First-principles data

Crystal, Case, Theory, Remark, Result
Ruddlesden–Popper (RP) compound Sr5Ti4O13, "(001) film at -1% biaxial strain, space group Ccce, the ideal Ruddlesden-Popper cell's axes a ≤ b, single domain at 0 K and fixed strain", PBEsol, the same calculation in r2SCAN+rVV10 missed its lab check, permittivity between fields of ±1 MV/cm (normal to the film) 61.1; polarization induced by 1 MV/cm (normal to the film) 5.32 μC/cm²; energy density stored at 1 MV/cm (normal to the film) 2.63 J/cm³
Sr2TiO4 in the Ruddlesden-Popper structure with lanthanum on strontium sites and aluminum on titanium sites (2 La and 2 Al in 4 formula units), "lowest arrangement found, stress-free, space group Pmma, the ideal Ruddlesden-Popper cell's axes a ≤ b, single domain at 0 K and fixed strain", LDA, the same calculation in r2SCAN+rVV10 missed its lab check, permittivity between fields of ±1 MV/cm (along b) 28.8; polarization induced by 1 MV/cm (along b) 2.46 μC/cm²; energy density stored at 1 MV/cm (along b) 1.22 J/cm³